According to AM05+U, Ag1 Au2 Se4 V1 [P4̄2m] (remark: doubtful: the cell and its end members may not have kept one structure) has a formation energy referenced to the P4̄3m phases of Au₃VSe₄ and Ag₃VSe₄ of 0.096 meV atom⁻¹.